SF4/hydroxylated α-Al2O3(0001), bridging OH density 15.3 nm⁻², coverage 0.73 per nm², intact by ωB97M-V//r²SCAN+rVV10 (remark: not checked against measurements) -> E_ads (negative for stable adsorption) -0.67 eV
aqueous C2H6O7P2²⁻, singlet, protonated at alcohol O and phosphoryl O ×2; ligand, in any protonation state: 1-hydroxyethane-1,1-diphosphonate by B3LYP-D4/C-PCM with no outer waters -> largest harmonic wavenumber 3768 cm-1
Y-doped polar orthorhombic Hf0.5Zr0.5O2 (Pca2₁) with Y on 6.25% of cation sites and charge-compensating vacancies on 1.56% of O sites, (001) film at -2% biaxial strain, one quasi-random Hf15Zr15Y2O63 cell, single domain, axis 1 the long one and 3 along the polarization as counted from fluorite by r²SCAN (remark: not checked against measurements) -> elastic stiffness C11 425 GPa, elastic stiffness C22 395 GPa, elastic stiffness C33 415 GPa, elastic stiffness C23 146 GPa, elastic stiffness C13 136 GPa, elastic stiffness C12 191 GPa
H-covered Si(001)-2×1, strained by +3.0% in its plane, reaction SiCl2(g) + H* → SiHCl2* (insertion in a surface bond) at a surface Si atom, 2.51 nm² cell by RPBE//r²SCAN+rVV10 (remark: not checked against measurements) -> adsorption energy before reaction (negative if bound) 0.21 eV, reaction energy relative to the separated reactants -1.10 eV
amorphous Ta2O5 with 4.7 OH per nm², reaction RuCpEt(CO)2 → Ru(C5H5)Et(CO)* + CO (RuCpEt(CO)2 = dicarbonyl(cyclopentadienyl)(ethyl)ruthenium), 1.27 nm² cell, gas at 10 Pa by transition-state theory on optB88-vdW//r²SCAN+rVV10 (remark: r2SCAN+rVV10 missed its lab check on sticking probabilities; one patch of a glass that a learned potential made; the saddle may be that of another motion; the slab has a lower form; with estimated vibrations) -> log10 of the rate constant from the adsorbed state in s⁻¹ at 250 °C -7.6
2L MoSe2 (3R, AbA/BcB), sites lettered from the bottom, anions in capitals, doped by two symmetric gates, carriers at 300 K, atoms held fixed, steps are vacuum above minus below, each extrapolated to the plane midway between the outermost atoms by r²SCAN+rVV10 (remark: this method missed its lab check) -> ΔV at ne = 3×10¹³ cm⁻² -15.7 mV
bare (110) face of tungsten, reaction HfCl4 → HfCl3* + Cl* at a full inhibitor layer of trichloro(propyl)silane (bound by Si(nPr)Cl3 → SiC3H7* + 3 Cl*; 1.3 per nm²), less one molecule per cell,, 1.48 nm² cell, gas at 10 Pa by transition-state theory on rev-vdW-DF2//r²SCAN+rVV10 (remark: not checked against measurements; with estimated vibrations) -> Arrhenius activation energy for reaction from the adsorbed state (250 °C) 0.30 eV, log10 of the rate constant from the adsorbed state in s⁻¹ at 250 °C 10.2, decadic logarithm of the reverse reaction rate constant, k in s⁻¹, at 250 °C 9.7, log10(r_fwd / s⁻¹) per site at 250 °C, reverse reaction neglected 4.1
AlN (wurtzite), Zn content 16.7% and Zr content 16.7% of cation sites, (0001) film at +2% biaxial strain, one quasi-random Al32Zn8Zr8N48 cell, single domain by GGA-PBEsol (remark: the same calculation in r2SCAN+rVV10 missed its lab check) -> effective piezoelectric coefficient d33,f of a clamped film along the film normal 14.16 pm/V
amorphous GaZnO_x (Ga/Zn = 2/1), Zn atom (bonded to 4 O at 1.90 to 2.04 Å), defect-free, quenched sample 2 by r²SCAN with semicore states (remark: such values missed their lab check; a learned potential made the glass; the sign means little, as η is near 1) -> C_Q (e²qQ/h) of ⁶⁷Zn 16.7 MHz
a free-standing (011) film of 8 cation layers cut from polar orthorhombic (Pca21) ZrO2, polar axis c, with 1 × (3 O replaced by 2 N) on each face per 38 Å² cell by one-shot HSE06 on r²SCAN+rVV10 orbitals and geometries (remark: not checked against measurements; includes the effect of the field from its faces' net charge; it may have no barrier to the lower form; only metastable) -> excess energy normalised to surface area, averaged over both sides, taking the crystal and free NH3 and H2O at 0 K as zero 3.200 J/m², E_rel w.r.t. bulk monoclinic P21/c, NH3(g) and H2O(g) at 0 K 1006.8 meV per cation
InGaZnO4 (R3m) with Ca on 6.25% of the Zn sites (7.7×10²⁰ cm⁻³), crystal with Ga and Zn in separate layers, periodic array of neutral dopants, at the undoped r2SCAN lattice, no spin-orbit coupling by TASK on r²SCAN geometries (remark: not checked against measurements) -> number of free carriers each dopant contributes to the host bands 0.00
amorphous Si3N4 with 4.3 NH2 and 4.3 NH per nm², tetrakis(ethylmethylamido)hafnium adsorbed on a full inhibitor layer of acetic acid (bound by AcOH + NH2* → C2H3O2* + NH3; 4.3 per nm²), 1.16 nm² cell, gas at 10 Pa by transition-state theory on rev-vdW-DF2//r²SCAN+rVV10 (remark: not checked against measurements; crowded by its periodic images; one patch of a glass that a learned potential made; the slab has a lower form; with estimated vibrations) -> log₁₀ of the equilibrium fractional surface coverage of the undissociated molecule at 250 °C, reactions excluded -9.3
tetragonal BaTiO3, Cr interstitial (Cr_i) by r²SCAN with HSE06 band edges (remark: the perfect host is probably unstable at 0 K; a lower state may be missing; such peaks were too low in GaN) -> emission peak energy for radiative electron capture in charge state +3 0.86 eV
bcc Mo Σ25(710)[001] symmetrical tilt grain boundary by RPBE (remark: the same calculation in r2SCAN missed its lab check) -> specific grain boundary energy 1.595 J/m²
cubic intermetallic LiPdAl2 [No. 225], r2SCAN structure by r²SCAN + Boltzmann transport with a constant relaxation time (remark: this method missed its lab check on Hall coefficients for a constant mean free path) -> ordinary RH (295 K, B → 0) 1.70 ×10⁻¹⁰ m³/C
TiN/Zn0.67Mg0.33O/TiN stack in short circuit ((0001)-oriented wurtzite film, N-terminated (111) electrodes), 8 cation planes thick, ordered alloy with zigzag chains of the rarer cation, rock-salt TiN strained to fit the film, abrupt single-domain model by RPBE on r²SCAN+rVV10 geometries (remark: not checked against measurements; the electrode is strained by up to 6.1%; an electrode reconstructed; a band edge is near the Fermi level in r2SCAN+rVV10, so carriers may spill into the film) -> electric field in the film perpendicular to the interfaces (positive in the polarisation direction) 4.0 MV/cm
interstitial H near the interface of nitrided SiO2 on the polar faces of 4H-SiC, 4.9 Å into the 4H-SiC from interface 1, the Si face, (0001), of 4H-SiC against nitrided SiO2, bonded to 1 C + 1 Si at charge +1, bonded to 2 Si at charge -1 by HSE (remark: one site in one model; a metastable level; its depth differs with its charge; this method missed its lab check; includes rebonding) -> optical transition level for charge 0 → -1 above EV of 4H-SiC 1.96 eV, energy gained by relaxing the defect in charge state -1 from the geometry of charge state 0 0.78 eV, optical transition level for charge -1 → 0 above EV of 4H-SiC 0.52 eV, energy gained by relaxing the defect in charge state 0 from the geometry of charge state -1 0.66 eV, mass-weighted displacement ΔQ between charge states 0 and -1 4.1 amu^½ Å
bare TiN(100) surface, reaction Ru(tmm)(CO)3 → Ru(tmm)(CO)2* + CO* (Ru(tmm)(CO)3 = tricarbonyl(trimethylenemethane)ruthenium) at a full inhibitor layer of hexanethiol (bound by HexSH → C6H13S* + ½ H2; 5.6 per nm²), 1.78 nm² cell, gas at 10 Pa by transition-state theory on optB88-vdW//r²SCAN+rVV10 (remark: not checked against measurements; from a constrained structure, not a true saddle; its electronic state is in doubt; other bonds change too; the final products' energy is unknown; with estimated vibrations) -> common logarithm of the net per-site reaction rate in s⁻¹ at 150 °C, competition from other reactions ignored -84.7, common logarithm of the net per-site reaction rate in s⁻¹ at 250 °C, competition from other reactions ignored -68.9, common logarithm of the net per-site reaction rate in s⁻¹ at 350 °C, competition from other reactions ignored -58.2
α-cristobalite SiO2(101) with 4.9 single silanols per nm², Cl atom (in Cl3GeH2HfO3; bonded to Hf; accepting an H bond from O; one of 3 alike) of the adsorbed product of the step Ge-O-H* + HfCl4 → Ge-O-HfCl3* + HCl (earlier: GeCl4 binds at O-H and loses Cl as HCl, then H2O replaces the grafted group's Cl with OH, releasing HCl (three times)), coverage 0.61 per nm² by PBEsol ΔSCF on r²SCAN+rVV10 geometries (remark: its lab check passed, but had no case like this; the product may have lower forms) -> Cl 2p3/2 binding energy (referenced to the vacuum level of the adsorbate-free surface, calibrated to one measured line) 204.57 eV
decomposition of chemisorbed or physisorbed CH3CHCH2 to surface-bound CH3CHCH and H on Al/Sc-terminated Al3Sc(111) by harmonic transition-state theory on r²SCAN+rVV10//rev-vdW-DF2 (remark: the same calculation in rev-vdW-DF2 missed its lab check on barriers) -> log₁₀ of the forward rate constant kf (s⁻¹) at 200 °C 4.4, log₁₀ of the forward rate constant kf (s⁻¹) at 300 °C 6.0, log₁₀ of the forward rate constant kf (s⁻¹) at 400 °C 7.1, log10 of the reverse rate constant in s⁻¹ at 300 °C, per site at unit coverages 4.6, log10 of the fraction of gas-phase collisions with the surface that lead to reaction at 300 °C -3.2
sinoite (Si2ON2), Al interstitial (Al_i) by r²SCAN -> nearest-neighbour Al–O distance, charge state +3 2.03 Å, nearest-neighbour Al–O distance, charge state +2 2.01 Å, nearest-neighbour Al–O distance, charge state +1 2.17 Å, nearest-neighbour Al–O distance, charge state -2 1.74 Å, nearest-neighbour Al–O distance, charge state -3 1.74 Å
reaction Ir(acac)(CO)2* → Ir(acac)(CO)* + CO* on Ir(111), acac: acetylacetonate by RPBE//rev-vdW-DF2 (remark: this method puts whole depositions too far uphill) -> ΔE_rxn (species adsorbed separately) -0.33 eV
an extra Ru atom in amorphous In2O3, Fermi level at mid-gap by r²SCAN (remark: not checked against measurements; a learned potential made the glass; charge or spin leaves the guest in some cells; an electronic state is unsure) -> lowest-energy charge state 4 e
amorphous In-Ga-Zn oxide (In:Ga:Zn = 1:3:2), Zn atom (neighbours O at 1.94, 1.95, 1.95 and 2.06 Å; nearest metal Ga at 3.10 Å; 2.58 Å from the defect) at interstitial H (charge +1; as a hydroxyl; nearest metals Zn at 2.5 Å, In at 2.5 Å, Ga at 2.5 Å, Zn at 2.6 Å and In at 2.7 Å) by r²SCAN (remark: not checked against measurements; a learned potential made the glass; without the cell's charged background, about 0.2 eV higher per unit of positive charge; with the core hole its sign may differ) -> initial-state zinc 1s core-electron binding energy minus its mean value in the film without defects 0.18 eV, defect-induced initial-state shift in the Zn 1s binding energy of the same atom 0.38 eV